[harmonic transition-state theory on rev-vdW-DF2] reaction Ir(cod)(Cp)* → Ir(cyclo[CCH2CH2CHCHCH2CH2CH])(Cp)* + H* on Ir(211) precovered with 7.7 NH per nm², 1.82 nm² cell, cod: 1,5-cyclooctadiene (remark: this method missed its lab check on clean surfaces' barriers; an adsorbate's ring lies on the surface, and has nearly left its metal; may be too fast, as any rise to the separated fragments isn't counted): log10(k_f/s⁻¹) at 200 °C = 4.4, log10(k_f/s⁻¹) at 300 °C = 6.2, log10(k_f/s⁻¹) at 400 °C = 7.4
[DFT (r2SCAN)] amorphous In-Ga-Zn-O (In:Ga:Zn = 2:3:1), O atom (bonded to 2 In, 1 Ga and 1 Zn; 3.85 Å from the defect) at interstitial H (charge -1; as H on metal; nearest metals Zn at 1.7 Å, Ga at 2.0 Å, In at 2.2 Å, In at 2.3 Å and Zn at 2.9 Å) (remark: such values missed their lab check; a learned potential made the glass; usually not the lowest form at this charge; the sign means little, as η is near 1): C_Q(¹⁷O) = 1.92 MHz, EFG asymmetry parameter η = 0.95